DFT results

Within PBE+D3(BJ), As4 Cl3 P3 in Pc (+0.75% isotropic strain within the (001) plane) is found to have a mean atomic volume of 24 Å³/atom.

Within SevenNet-0+D3(BJ) (machine-learned potential), ordered AuI0.5Br0.5 in I41md is found to have a mean atomic volume of 31 Å³/atom.

Within r2SCAN, ordered MoSi0.5Ge1.5 in Pm (+1% isotropic strain within the (001) plane) is found to have an electronic DOS in a window of about ±0.4 eV centered on the Fermi energy of 0.114 states/eV per atom, a strain energy of 3.312 meV/atom and a mean in-plane normal stress in the tension-positive convention of 3.563 GPa.

Experimentally, unstrained SnO2 (P42/mnm) has a band gap of 3.6 eV (bulk). Within PBE, the tin oxide SnO2 in P42/mnm (same cell size and shape as RuO2) is found to have a computed min. direct gap of 2.576 eV.